Calculated properties

* zinc-blende GaAs [F-43m], Mg incorporated on the Ga sublattice paired with O incorporated on the As sublattice, charge 0, Cs symmetry, local vibrational mode: the 2nd highest of 4: RPBE at r2SCAN's lattice harmonic wavenumber (64-site cell, one k-point) 407 cm-1
* the gas-phase reaction Ga(SiH3)Cl2 → GaCl2 + SiH3: a collision-limit estimate on ωB97M(2)//PBE0-D3(BJ) (remark: not checked against measurements) log10 of an upper bound on the high-pressure rate constant in s⁻¹ (200 °C) -14.1, log10 of an upper bound on the high-pressure rate constant in s⁻¹ (300 °C) -8.5, log10 of an upper bound on the high-pressure rate constant in s⁻¹ (400 °C) -4.5
* CH3OH(ads) → CH3(ads) + OH(ads) on ethylbenzene-precovered Ru(0001) (1.3 PhEt per nm²), 1.59 nm² cell, PhEt: ethylbenzene: r2SCAN+rVV10//rev-vdW-DF2 (remark: the same calculation in rev-vdW-DF2 missed its lab check on clean surfaces' barriers; only an estimate, as no saddle converged) activation barrier from the adsorbed reactant 1.07 eV, reverse activation barrier from the separately adsorbed products 2.03 eV, energy of the transition state relative to the gas-phase reactant 0.30 eV
* GaSb [F-43m], Ga-site B in the core of the 90° Ga-core Shockley partial, Burgers vector 1/6⟨112⟩, line along ⟨110⟩, glide plane (111), core structure: glide set, with the double-period reconstruction, one defect per 17.3 Å of line: HSE06 on r2SCAN geometries (remark: not checked against measurements; an electronic state is unsure) most stable charge state (at the core, Fermi level at mid-gap) 0.00 e, most stable charge state (in the bulk, Fermi level at mid-gap) 0.00 e
* non-crystalline In-Ga oxide of metal composition In:Ga = 3:1, O atom (bonded to 3 In and 1 Ga at 2.04 to 2.18 Å), sample 7, generated by quenching, no defect introduced: r2SCAN with semicore states (remark: such values missed their lab check; a learned potential made the glass) quadrupole coupling C_Q of ¹⁷O 1.13 MHz
* rutile TiO2 with 2 La for Ti and 1 W for Ti in 16 formula units, lowest arrangement found, stress-free, space group P1, the ideal rutile cell's axes a ≤ b: DFT-PBEsol (remark: not checked against measurements; the rutile cell is partly reconstructed; the rutile cell can't hold a distortion that may lower it; the cell is polar, so this may be a frozen ferroelectric's response; undoped rutile TiO2 comes out much too soft; includes local shifts around the defects) ionic polarization from formal charges 37.5 μC/cm²
* diffusion of the pair of substitutional Cl and a vacancy on Ir sites along the Σ5 (310)[001] symmetric tilt grain boundary in CsCl-type IrAl: RPBE (remark: not checked against measurements; a path might leave an antisite behind; a lower path may exist) migration barrier (along [1-30]) 4.79 eV, migration barrier in the easiest direction minus the bulk's -1.73 eV, migration barrier in the easiest direction minus the bulk's, plus the segregation energy -3.10 eV
* aqueous oxidation of the Si-Ge bond of Si(OH)-Ge at a corner of a ten-atom cage cut from silicon and capped with H, as on a (111) face, with Si elsewhere (a cluster model of SiGe) by HO2⁻, microsolvated by 3 additional H2O, c(etchant) = 1 mol/L, oxidation in multiple steps: ωB97M-V/C-PCM//B3LYP-D4 (remark: this method missed its lab check) Gibbs energy of the reactant complex relative to the separated reactants (25 °C) -23.0 kJ/mol, Gibbs energy of the first transition state relative to the separated reactants (Si-O forms, 25 °C) 18.0 kJ/mol, Gibbs energy of the intermediate relative to the separated reactants (adduct, 25 °C) -20.7 kJ/mol, Gibbs energy of the second transition state relative to the separated reactants (Ge-O forms, Si-Ge breaks and O-O breaks, 25 °C) 6.0 kJ/mol, Gibbs energy of the product complex relative to the separated reactants (25 °C) -436.5 kJ/mol
* Zn atom occupying an Mo site in amorphous Mo2C, averaged over sites: DFT-r2SCAN (remark: a learned potential made the glass) Bader charge of Zn 0.08 e, Bader volume of Zn 12.3 Å³, magnetic moment of Zn 0 μB, distance from Zn to its nearest atom 2.25 Å
* TiN(001)/a-ZrO2/TiN(001) stack with 5.2 excess O nm⁻² and an interstitial H, N = 8.6×10¹³ cm⁻², inside the electrode at 2.7 Å from interface 1: DFT-HSE06 (remark: one site in one model) Bader charge of the H atom 0.16 e
* Cl elimination, SiClN(C(CH3)(NCH3))(CH3)* → SiN(C(CH3)(NCH3))(CH3)* + Cl*, on Ni/Si-terminated NiSi(010) (b < a < c axis convention): rev-vdW-DF2 Si-Cl distance in the transition state (breaking bond) 2.45 Å, magnitude of the transition state's imaginary frequency (rigid slab) 89 cm-1, net Bader charge on the adsorbate in the transition state -0.55 e, zero-point correction to the forward barrier 0.02 eV
* cubic BAs, Cu incorporated on the B sublattice, total magnetic moment 2 μB for q = 0 and 1 μB for q = -1: DFT-HSE06 (remark: the spin is unsure; such values missed their lab check) relaxation energy (charge 0, from the geometry of charge -1) 0.09 eV, Huang Rhys factor (charge 0, from the geometry of charge -1) 4.0, effective phonon energy (charge 0, along the 0/-1 configuration coordinate) 23 meV, relaxation energy (charge -1, from the geometry of charge 0) 0.11 eV, Huang Rhys factor (charge -1, from the geometry of charge 0) 4.9, effective phonon energy (charge -1, along the 0/-1 configuration coordinate) 23 meV
* ordered In0.125Al0.875N [Cm], Mn at an interstitial site, atomically ordered alloy: DD-RSH-CAM (remark: this charge state isn't settled) distance from the Mn atom to its nearest neighbour, N (charge +3) 1.89 Å, distance from the Mn atom to its nearest neighbour, N (charge +2) 1.99 Å, distance from the Mn atom to its nearest neighbour, N (charge 0) 1.90 Å
* gas-phase ScBr3···SiCl(CH3)3 adduct formed prior to ligand exchange to ScBr2Cl and SiBr(CH3)3, in the singlet electronic state: ωB97X-D3(BJ) Si-Br distance (bond that the reaction forms) 4.13 Å, Si-Br Mayer bond order (bond that the reaction forms) 0.00
* Ge dangling bond backed by two Si and one Ge near the interface of SiO2 on relaxed Si0.75Ge0.25(001), 1.4 Å into the Si0.75Ge0.25 from interface 1, total charge 0, reaction: Ge• + H2O → Ge-OH + H: LC-ωPBE (remark: one path at one site in one model; the bonds that change differ from those named; the released atom ends up bonded, not free; not checked against measurements) energy of the initial state relative to the neutral dangling bond alone and H2O in the gas 0.29 eV
* isolated H adatom on Al(100): transition-state theory on r2SCAN+rVV10 (remark: this method missed its lab check on barriers) rate per path of hopping in the easiest direction (25 °C) 1.4e+09 s⁻¹, rate per path of hopping in the easiest direction (100 °C) 1e+10 s⁻¹, rate per path of hopping in the easiest direction (250 °C) 1.1e+11 s⁻¹, rate per path of hopping in the easiest direction (400 °C) 4.2e+11 s⁻¹
* gaseous Zr(NMe2)3, name: tris(dimethylamido)zirconium: G0W0@ωB97X-D3(BJ)//ωB97X-D3(BJ) (remark: not checked against measurements) binding energy of occupied level 13 (counted from the highest, with levels of like energy grouped) 22.7 eV, binding energy of occupied level 14 (counted from the highest, with levels of like energy grouped) 26.8 eV, binding energy of occupied level 15 (counted from the highest, with levels of like energy grouped) 35.4 eV
* Ge(111), with one H on each top Ge atom, after adsorbing 14.4 O per nm², 1.25 nm² cell: rev-vdW-DF2//r2SCAN+rVV10 (remark: a rebuilt layer, which a real surface needn't reach; r2SCAN+rVV10 missed its lab check on level shifts) shift of the vacuum level from the unmodified surface (against the potential deep in the slab) 0.90 eV
* bare Pt(111) facet, reaction OMe* → O* + CH3* (ligand's decomposition on a metal; following MeOH → OMe* + H), periodic surface cell, 1.07 nm²: transition-state theory on RPBE//r2SCAN+rVV10 (remark: not checked against measurements; its electronic state is in doubt) log10 of the rate constant of crossing the barrier in s⁻¹ (100 °C) -4.7, log10 of the rate constant of crossing the barrier in s⁻¹ (200 °C) -0.9, log10 of the rate constant of crossing the barrier in s⁻¹ (300 °C) 1.5, log10 of the rate constant of crossing the barrier in s⁻¹ (400 °C) 3.3
* hydrogen-terminated silicon (100)-(2×1) with singly capped dimer atoms, modified by adding 5.1 × 10¹⁴ cm⁻² of HCl, recoil ejection of H from the surface, H bonded to 1 surface Si atom and 1.55 Å lower than the highest atom, initial velocity along the outward normal, 1.18 nm² supercell, T = 0 K: DFT-r2SCAN (remark: this method missed its lab check on differences between elements' cohesive energies) frozen-atom removal energy (to take neutral H far away with every atom frozen) 3.81 eV
* W on Ga's site with added H near the interface of amorphous Al2O3 on β-Ga2O3(-201), at a depth of 7.0 Å inside the β-Ga2O3, measured from interface 1: DFT-HSE06 (remark: one site in one model; the passivant doesn't stay bonded at the defect; not checked against measurements) passivation reaction energy (negative if exothermic) exchanging atoms with H2 molecules (Fermi level at mid-gap of β-Ga2O3) -0.14 eV
* monoclinic HfO2, Os incorporated on the Hf sublattice, spin-1/2 center with charge -1 and roughly C1 symmetry: PBEsol on HSE06 geometries net spin on all the Hf atoms 0.02 electrons, net spin on all the O atoms 0.21 electrons, net spin on all the Os atoms 0.77 electrons
* low quartz (SiO2), Os incorporated on the Si sublattice, charge +2, spin 1, about C2 symmetry, nucleus: Si with 4 O at 1.58 to 1.74 Å, 3.25 Å from the atom with the most spin, mean of 2 alike: PBEsol on HSE06 geometries (remark: the ground state is unsure) net spin on the atom (in its Voronoi cell) 0.009 electrons
* adsorbed CH3CHCH2N(CH3)CH3 on θ-CuAl2(101) with mixed Al/Cu termination: RPBE//rev-vdW-DF2 (remark: the same calculation in rev-vdW-DF2 missed its lab check) formation energy (against CH4(g), NH3(g) and H2(g)) 5.48 eV
* initially bare monoclinic WO3(001), after replacing 2.8 O per nm² by S, reaction O(surface) + H2S(g) → S(surface) + H2O(g), 1.08 nm² cell: rev-vdW-DF2//r2SCAN+rVV10 (remark: not checked against measurements) mean reaction energy (from zero up to this coverage) 0.09 eV, mean reaction energy (from 1.8 per nm² up to this coverage) 0.09 eV
* reaction RhCp(CO)2* → Rh(CO)2* + (Cp)* on Rh(100): r2SCAN+rVV10//rev-vdW-DF2 (remark: the same calculation in rev-vdW-DF2 missed its lab check) energy of the transition state relative to the gas-phase reactant -4.44 eV
* Zn+Ge co-substituted rocksalt AlN (cation-site fractions: 12.5% Zn, 12.5% Ge), fully relaxed Al36Zn6Ge6N48 supercell, one special quasi-random structure: HSE06 on r2SCAN+rVV10 geometries (remark: this method missed its lab check) theoretical band gap (counting any defect levels) 3.2 eV
* gas-phase ligand exchange ZnCl2 + Al(N(CH3)2)3 → Zn(N(CH3)2)Cl + Al(N(CH3)2)2Cl: PW6B95-D3(BJ)//ωB97X-D3(BJ) (remark: not checked against measurements) reaction enthalpy at 298 K 34.2 kJ/mol
* an intermediate of the gas-phase protolysis IrCl(CO)3 + CH3CH(CH3)OH → Ir(CH3CH(CH3)O)(CO)3 + HCl, singlet, whose only reacting bonds are the old H-O and the new Ir-O, off the path: ωB97X-D3(BJ) entropy at 298 K and 1 bar relative to the separated reactants -172.7 J/(mol K), total Hirshfeld charge on the first reactant's atoms -0.12 e
* H_i in a-In-Hf-O (In:Hf = 5:1), structure 5, 155 atoms per cell, E_F = E_C, μ = ½E(H2): DFT-HSE06 (remark: a learned potential made the glass; the activation energy is too high, to judge by measurements on In-Ga-Zn oxides) lowest formation energy plus long-range migration barrier (charge +1) 0.19 eV
* gaseous Ni(allyl), name: (allyl)nickel: G0W0@ωB97X-D3(BJ)//ωB97X-D3(BJ) (remark: not checked against measurements) binding energy of occupied level 7 (counted from the highest, with levels of like energy grouped) 9.0 eV, binding energy of occupied level 8 (counted from the highest, with levels of like energy grouped) 10.1 eV, binding energy of occupied level 9 (counted from the highest, with levels of like energy grouped) 11.3 eV, binding energy of occupied level 10 (counted from the highest, with levels of like energy grouped) 12.9 eV, binding energy of occupied level 11 (counted from the highest, with levels of like energy grouped) 12.9 eV, binding energy of occupied level 12 (counted from the highest, with levels of like energy grouped) 13.0 eV
* α-AlF3(01-12) with one added AlF3 unit, reaction Al(dmae)* + F* + Hdmae(g) → Al(dmae)2* + HF(g) (dmae = 2-dimethylaminoethoxide) at the added Al atom (originally bonded to 5 F), 1.92 nm² cell: rev-vdW-DF2//r2SCAN+rVV10 (remark: not checked against measurements) reaction energy of the ligand's uptake -0.31 eV